[HSE] SiO2/Si3N4, N atom (bonded to 2 Si at 1.66 to 1.70 Å and 1 As at 2.04 Å; bonded to the added As; 1.8 Å into the amorphous Si3N4 from the interface) at a Si dangling bond (backed by two N and one O) with As in place of the Si (charge 0; 0.4 Å into the amorphous Si3N4 from the interface) in a stack (remark: one small model of the interface): intrinsic-atomic-orbital (IAO) charge of N (ground state) = -1.05 e
[DD-PBE0 on HSE06 geometries] 3C-SiC (F-43m), B on Si's site next to a vacancy of Si, 3C polytype, charge -1, spin 1, about Cs symmetry, nucleus: C with 3 Si at 1.84 to 1.85 Å, 3.4 Å from the atom with the most spin, mean of 2 alike (remark: the ground state is unsure; may be spin-contaminated): isotropic ¹³C hyperfine coupling a = 52.2 MHz, axial ¹³C hyperfine coupling b (A∥ = a + 2b) = 28.3 MHz, net spin on the atom (in its Voronoi cell) = 0.655 electrons
[r2SCAN on HSE06 geometries] α-quartz silica, Zr substitutional on Si neighboring a N substitutional on O, q = +2, S = 1/2, approximately C1 symmetry: net spin on all the N atoms = 0.60 electrons, net spin on all the O atoms = 0.38 electrons, net spin on all the Si atoms = 0.01 electrons, net spin on all the Zr atoms = 0.00 electrons
[r2SCAN+rVV10] aminated monoclinic HfO2(001) with surface densities of 3.8 bridging NH2/nm² and 3.8 bridging OH/nm², band of the wag of NH2 bonded to two Hf (mixed with the twist of NH2 bonded to two Hf; 3 modes per cell) at the reacting site before the step N-H* + HfCl4 → N-HfCl3* + HCl, lateral cell size 1.1 nm² (remark: not checked against measurements): infrared intensity (per cell, field normal to the surface) = 2.1 km/mol
[HSE] V_O with added H near the a-Al2O3/a-InGaZnO4 interface, z = 2.5 Å into amorphous InGaZnO4, with z = 0 at interface 2 (remark: one site in one model; the defect moves or rebonds away from this site; a lower state of another sort isn't counted; a lower structure may be missing; the passivant doesn't stay bonded at the defect; includes a wider rearrangement of the stack; not checked against measurements): passivation reaction energy (negative if exothermic) exchanging atoms with H2 molecules (Fermi level at mid-gap of amorphous InGaZnO4) = -1.41 eV
[r²SCAN] InGaZnO4 with an amorphous structure, H atom (neighbours Zn at 1.73 Å (which has 4 O), In at 1.77 Å (4 O); nearest O at 2.38 and 2.48 Å) at an O vacancy with one H 2.7 Å away (charge -1; as H on metal; the missing O was bonded to 1 In and 2 Zn; the metals nearest to the vacant site are Zn at 1.2 Å, Zn at 1.8 Å, In at 2.3 Å, Ga at 2.9 Å and Ga at 2.9 Å) (remark: such values missed their lab check, which had only other elements; a learned potential made the glass; metals trap two of the electrons, and in HSE06 such forms are almost never as stable as charge +1): quadrupole coupling C_Q of ²H = 0.086 MHz, field-gradient asymmetry η = 0.05
[RPBE ΔSCF on r2SCAN+rVV10 geometries] bare CoSi2(111), ending in a Si-Co-Si trilayer, O atom (in O3Ru; bonded to Ru, and to Si of the surface; O-Ru 2.01 Å, O-surface Si 1.62 Å) of reacted RuO4 (split into O3Ru (on Co and Si) and O (on Co and Si)), coverage 0.91 per nm² (remark: its lab check passed, but had no case like this; other products may be lower): core-level O 1s binding energy (from the Fermi level, calibrated to one measured line) = 529.35 eV
[HSE06 on r2SCAN geometries] In-Ga-Zn oxide (amorphous, 10:1:1 metal atomic ratio), O atom (bonded to 4 In; 3.11 Å from the defect) at interstitial H (charge -1; as H on metal; nearest metals In at 1.8 Å, In at 2.6 Å, In at 2.9 Å, In at 3.0 Å and In at 3.1 Å) (remark: such values missed their lab check; a learned potential made the glass; the structure isn't a minimum in HSE06; usually not the lowest form at this charge): quadrupole coupling C_Q of ¹⁷O = -2.35 MHz
[r²SCAN] TiAlN2 (I41/amd, tetragonal), In substitutional on Al, atomically ordered alloy: Bader charge of In = 1.72 e, magnetic moment of In = 0 μB, relaxation volume = 9.1 Å³, shortest In-N distance = 2.12 Å
[DD-RSH-CAM] galena (lead(II) sulfide) (Fm-3m, cubic), Ru interstitial (remark: a lower state may be missing; a charge may not be stable; a further charge may be stable; this method missed its lab check): highest stable charge = 3 e
[rev-vdW-DF2] AlI3* → AlI2* + I* on Al3Ti(110), Al-terminated, 3.6 N(CH3)2 nm⁻² precoverage, simulation cell of 1.4 nm² in the surface plane (remark: this method missed its lab check on clean surfaces' barriers; the barrier may be too high, as the path starts above the reactants' lowest state; the saddle has no imaginary mode on a rigid slab; the layer rearranges into a higher form than its reference, and a lower one may exist): energy of the transition state relative to the gas-phase reactant = -0.40 eV, energy of the transition state less that on the clean surface, both relative to the gas = 2.03 eV
[r²SCAN] NiAl (Pm-3m), F-O pair (F off-centre on a vacant Ni site and O off-centre on a vacant Ni site), CsCl type structure, 108-site supercell, 2.57 Å apart, on lattice sites 2.86 Å apart, sharing no host neighbours, F beside 4 Al, O beside 4 Al and 1 Ni: change in the relaxation volume on pairing = -2.6 Å³, largest displacement of a host atom = 0.28 Å, Bader charge of F = -1.04 e, shortest F-Al distance = 2.00 Å, displacement of F off the lattice site = 1.45 Å, Bader charge of O = -1.70 e
[ωB97X-D3(BJ)] vapor-phase conversion of Ga(C2H5)3 and NH2 into Ga(C2H4)(C2H5)2 and NH3 by an abstraction mechanism: Hirshfeld charge on the Ga in the first product = 0.42 e, N-H distance (new bond in the second product) = 1.01 Å, N-H Mayer bond order (new bond in the second product) = 1.00, Hirshfeld charge on the N in the second product = -0.33 e
[PBEsol on HSE06 geometries] wurtzite ZnO (P63mc), Li on Zn's site next to a vacancy of Zn, charge -1, spin 1, about C1 symmetry, nucleus: Zn with 4 O at 1.95 to 1.97 Å, 1.97 Å from the atom with the most spin, the lower in isotropic coupling's size of 2 such (remark: the isotropic part lacks core polarization): isotropic ⁶⁷Zn hyperfine coupling a = -10.5 MHz, axial ⁶⁷Zn hyperfine coupling b (A∥ = a + 2b) = 1.48 MHz
[r2SCAN on HSE06 geometries] rutile (titanium dioxide), Ta substitutional on Ti, charge 0, spin 1/2, about C2v symmetry, nucleus: Ti with 6 O at 2.00 to 2.03 Å, with the most spin (remark: not checked against measurements; the defect's images may have set the spin's place): quadrupole coupling eQVzz/h of ⁴⁷Ti = 16.6 MHz
[rev-vdW-DF2] *HCOOH + *F → *HCOO + *HF on Pt(111) (remark: not checked against measurements): reaction energy (each species adsorbed separately) = -0.60 eV
[r2SCAN+rVV10] TaN/o-Hf0.5Zr0.5O2/TaN stack in short circuit ((001)-oriented Pca2_1 film, Ta-terminated (111) electrodes), 8 cation planes thick, ordered alloy, rock-salt TaN strained to fit the film, abrupt single-domain model, polarization counted from cubic fluorite, with 1/2 O removed and 1/2 F added for each outermost cation at its top interface, polarized toward the top interface, at the interface that the polarization points toward (remark: not checked against measurements; an electrode reconstructed): areal density of contacts from the film's Zr to the electrode's Ta = 13.9 per nm², shortest length of contacts from the film's Zr to the electrode's Ta = 2.90 Å, mean length of contacts from the film's Zr to the electrode's Ta = 3.26 Å, areal density of contacts from the film's Hf to the electrode's Ta = 15.1 per nm², shortest length of contacts from the film's Hf to the electrode's Ta = 2.98 Å, mean length of contacts from the film's Hf to the electrode's Ta = 3.37 Å
[rev-vdW-DF2] an antiparallel bilayer of CdCl2 on SnSe2 in AbC BaC stacking, sites lettered from the bottom, anions in capitals, strained to a common lattice (remark: not checked against measurements): electrostatic potential step (vacuum above minus below) = 66.3 mV, interlayer shear mode of rigid layers = 14.9 cm-1, interlayer breathing mode of rigid layers = 28.2 cm-1
[r²SCAN] silicon (P63/mmc, hexagonal), hexagonal-diamond structure, in tension along [0001], other stresses relaxed: transverse strain (along [2-1-10], at 1% tensile strain) = -0.1 %, transverse strain (along [2-1-10], at 2.5% tensile strain) = -0.3 %, transverse strain (along [2-1-10], at 5% tensile strain) = -0.6 %, transverse strain (along [2-1-10], at 7.5% tensile strain) = -0.8 %, transverse strain (along [2-1-10], at 10% tensile strain) = -1.0 %, transverse strain (along [2-1-10], at 12.5% tensile strain) = -1.1 %
[DD-PBE0 on HSE06 geometries] wurtzite gallium nitride, Mn substitutional on Ga neighboring a Li substitutional on Ga, charge -2, spin 2, about Cs symmetry, nucleus: Ga with 4 N at 1.91 to 1.95 Å, 3.22 Å from the atom with the most spin (remark: the isotropic part lacks core polarization): isotropic ⁶⁹Ga hyperfine coupling a = 13.2 MHz, axial ⁶⁹Ga hyperfine coupling b (A∥ = a + 2b) = 0.81 MHz
[HSE06 on r2SCAN geometries] Ga2O3 with an amorphous structure, Ga atom (bonded to 4 O at 1.84 to 1.91 Å), defect-free, melt-quenched sample 7 (remark: such values missed their lab check; a learned potential made the glass): quadrupole coupling C_Q of ⁷¹Ga = 19.1 MHz
[rev-vdW-DF2] reaction [CH3][N]1[Si]2[N]([CH3])[C]12[CH3]* → cyclo[C(CH3)N(CH3)SiN(CH3)]* on Ru(10-11) (remark: further bonds break past the saddle): magnitude of the transition state's imaginary frequency (rigid slab) = 281 cm-1, net Bader charge on the adsorbate in the transition state = -0.02 e
[r2SCAN ΔSCF on HSE06 geometries] a-SiO2 on a-InGaZnO4 (model 2), Zn atom (bonded to 4 O at 1.97 to 2.18 Å; 4.5 Å from the defect's centre; 0.9 Å into the amorphous InGaZnO4 from the interface) at an O vacancy with 2 N in place of 2 O beside it (charge +6; 4.0 Å into the amorphous InGaZnO4 from the interface) in a stack (remark: atoms' shifts narrowly missed their lab check; one small model of the interface; includes a wider rearrangement of the stack; an unsure alignment; atoms move off their sites; the defect has rebonded away from its first site): core-level Zn 2p binding-energy shift (relative to the mean line inside the amorphous InGaZnO4 without the defect) = 2.02 eV
[r2SCAN on HSE06 geometries] C-type yttria, H interstitial neighboring a N substitutional on O, charge +1, spin 1/2, about C1 symmetry, nucleus: O with 4 Y at 2.17 to 2.35 Å, 4.6 Å from the atom with the most spin (remark: this charge is never the stable one; in a test radical the isotropic part was over 25% off the all-electron value): isotropic ¹⁷O hyperfine coupling a = -2.95 MHz, axial ¹⁷O hyperfine coupling b (A∥ = a + 2b) = -2.79 MHz